bare Mo(110) versus α-cristobalite SiO2(101) with 4.9 single silanols per nm², initial uptake of MoCl5 after the inhibitor aniline (100 Pa; a full layer wherever it stays), under 10 Pa of precursor by transition-state theory on rev-vdW-DF2//r²SCAN+rVV10 (no better than guessing on published processes) (remark: this method missed its lab check on sticking probabilities; first steps on ideal surfaces, not a film's selectivity; the limits are for a further step that takes 1 s or no time; this approach missed its lab check on selectivity; uptake on hydroxylated cristobalite may be too high) -> lower limit of log10 of the uptake rate on Mo(110) over that on hydroxylated cristobalite (250 °C) -2.9, upper limit of log10 of the uptake rate on Mo(110) over that on hydroxylated cristobalite (250 °C) 0.0